First-principles data

Ga3PAsSb in Cm | GGA-PBE | reciprocal of the direction-averaged inverse hole effective mass 0.089 m_e
AlBN2 in P3m1 | WC | reciprocal of the direction-averaged inverse hole effective mass 0.821 m_e
Pb2HfZrO6 in P4mm, SL with (m, n) = (2, 2) | WC | reciprocal of the direction-averaged inverse hole effective mass 0.586 m_e
GaAlAsP in Pc, SL with (m, n) = (2, 2) | GGA-PBEsol | reciprocal of the direction-averaged inverse hole effective mass 0.247 m_e
HfSn3Se4S4 in R3m, SL with (m, n) = (1, 1) | r²SCAN | reciprocal of the direction-averaged inverse hole effective mass 0.515 m_e
SbAsSSeI2 in Pm, SL with (m, n) = (1, 1) | LDA | reciprocal of the direction-averaged inverse hole effective mass 0.959 m_e
Cd4TeSSe2 in P3m1, SL with (m, n) = (1, 1) | r²SCAN | reciprocal of the direction-averaged inverse hole effective mass 0.269 m_e
Zn3S2Se in R3 | GGA-PBEsol | reciprocal of the direction-averaged inverse hole effective mass 0.363 m_e
ordered MoS0.5Se1.5 in P3m1 | RPBE | reciprocal of the direction-averaged inverse hole effective mass 0.845 m_e
In2GaAlAs2P2 in Pmm2, SL with (m, n) = (3, 3) | PBE+D3 | reciprocal of the direction-averaged inverse hole effective mass 0.154 m_e
CdZnSSe in P3m1 | SCAN | reciprocal of the direction-averaged inverse hole effective mass 0.339 m_e
ordered Al0.5Ga0.5N in Pmm2, SL with (m, n) = (3, 3) | GGA-PBE | reciprocal of the direction-averaged inverse hole effective mass 0.752 m_e